Simulation summary

Mg2SnSiAs4 (I-4, no. 82) was studied in BEEF-vdW, where its c13 equals 40.54 GPa, its c33 equals 66.97 GPa, its c44 equals 35.34 GPa, its Poisson's ratio (Hill) equals 0.285, its longitudinal wave velocity of the polycrystalline aggregate equals 4.679 km s⁻¹ and its isotropic aggregate VS equals 2.566 km s⁻¹.
CrMoPt8 (P4/m, no. 83) was studied in PBEsol, where its c13 equals 215.9 GPa, its c33 equals 392.8 GPa, its c44 equals 147.3 GPa, its largest local magnetic moment (spin contribution) equals 1.994 Bohr magnetons, its Poisson's ratio (Hill) equals 0.313 and its longitudinal wave velocity of the polycrystalline aggregate equals 4.724 km s⁻¹.
Within rVV10, WTiS3Te (P3m1) is found to have a c13 of 14.10 GPa, a c33 of 59.25 GPa, a c44 of 8.05 GPa, a largest local magnetic moment (spin contribution) of 0.092 Bohr magnetons and a Poisson's ratio (Hill) of 0.285.
KSnP (R3m, no. 160) was studied in PBEsol, where its c13 equals 14.53 GPa, its c33 equals 49.05 GPa, its c44 equals 14.76 GPa, its Poisson's ratio (Hill) equals 0.246, its longitudinal wave velocity of the polycrystalline aggregate equals 3.945 km s⁻¹ and its isotropic aggregate VS equals 2.289 km s⁻¹.
Within PBEsol, InBN2 (P-4m2, no. 115) is found to have a c13 of 155.2 GPa, a c33 of 428.6 GPa, a c44 of 118.6 GPa, a Poisson's ratio (Hill) of 0.279, a longitudinal wave velocity of the polycrystalline aggregate of 7.590 km s⁻¹ and an isotropic aggregate VS of 4.202 km s⁻¹.
Rb2KNbO4 (I-42m, no. 121) was studied in PBEsol, where its c13 equals 27.91 GPa, its c33 equals 51.01 GPa, its c44 equals 9.36 GPa, its Poisson's ratio (Hill) equals 0.370, its longitudinal wave velocity of the polycrystalline aggregate equals 3.649 km s⁻¹ and its isotropic aggregate VS equals 1.660 km s⁻¹.
Within PBEsol, SrNiTeO6 (P312, no. 149) is found to have a c13 of 60.74 GPa, a c33 of 127.8 GPa, a c44 of 43.42 GPa, a Poisson's ratio (Hill) of 0.294, a longitudinal wave velocity of the polycrystalline aggregate of 5.802 km s⁻¹ and an isotropic aggregate VS of 3.133 km s⁻¹.
Within PBEsol, Zr2CSn (R-3m, no. 166) is found to have a c13 of 91.57 GPa, a c33 of 236.5 GPa, a c44 of 49.28 GPa, a Drude ħω_p (rms average over x, y and z) of 4.742 eV, an ab-plane unscreened plasma frequency of 5.295 eV and a c-axis unscreened plasma energy of 3.374 eV.
Within PBEsol, Ga5P3Sb2 (I-4m2, no. 119) is found to have a c13 of 49.24 GPa, a c33 of 106.4 GPa, a c44 of 49.75 GPa, a Poisson's ratio (Hill) of 0.251, a Vickers hardness (empirical model) of 6.210 GPa and a longitudinal wave velocity of the polycrystalline aggregate of 5.024 km s⁻¹.
Within PBEsol, Zr2InN (R3m, no. 160) is found to have a c13 of 95.63 GPa, a c33 of 241.5 GPa, a c44 of 85.39 GPa, a Drude ħω_p (rms average over x, y and z) of 3.518 eV, an ab-plane unscreened plasma frequency of 3.861 eV and a c-axis unscreened plasma energy of 2.706 eV.
TlIrTe2 (P-3m1, no. 164) was studied in optB88-vdW, where its c13 equals 32.91 GPa, its c33 equals 61.60 GPa, its c44 equals 20.01 GPa, its Poisson's ratio (Hill) equals 0.307, its longitudinal wave velocity of the polycrystalline aggregate equals 2.918 km s⁻¹ and its isotropic aggregate VS equals 1.540 km s⁻¹.
HfTiWPd (P4mm, no. 99) was studied in PBEsol, where its c13 equals 134.1 GPa, its c33 equals 259.5 GPa, its c44 equals 68.89 GPa, its Drude ħω_p (rms average over x, y and z) equals 4.646 eV, its ab-plane unscreened plasma frequency equals 5.025 eV and its c-axis unscreened plasma energy equals 3.776 eV.